Formula  Space group  System  Functional  Remark  log₁₀ solubility of P (P/host atomic ratio) at 100 °C  log₁₀ solubility of P (P/host atomic ratio) at 400 °C  log₁₀ solubility of P (P/host atomic ratio) at 800 °C
nickel monosilicide  Pnma  P interstitial defect (P(i)), P takes a site of Si and pushes that atom out, under 1 bar each of PH3 and H2, if no compound forms  r2SCAN  not checked against measurements; the lowest interstitial has a host atom off its site, which may take a high barrier to reach; in the undisturbed crystal it would dissolve less, bind to vacancies much more strongly and perhaps move faster  -35.7  -19.3  -11.6